Crystal, Space group, Theory, Elastic Debye temperature [K]
ScPdCu, "Cmcm, no. 63", DFT-PBEsol, 312.4